Computed values

Within r2SCAN meta-GGA, B2 TmIr is found to have an interband imaginary permittivity ε″ at 3 eV of 5.7 and an interband imaginary permittivity ε″ at 5 eV of 14.

Within r2SCAN meta-GGA, MgZn4Al2 [I4/mmm] is found to have an interband imaginary permittivity ε″ at 0.5 eV of 114, an interband imaginary permittivity ε″ at 0.75 eV of 116, an interband imaginary permittivity ε″ at 1 eV of 78, an interband imaginary permittivity ε″ at 1.25 eV of 58, an interband imaginary permittivity ε″ at 1.5 eV of 43 and an interband imaginary permittivity ε″ at 2 eV of 31.